crystal; symmetry; system; method; CBM depth below vacuum [eV]
chalcopyrite CdGeAs2; I-42d; (110) surface, 12.6 Å film; GGA-PBEsol; 4.4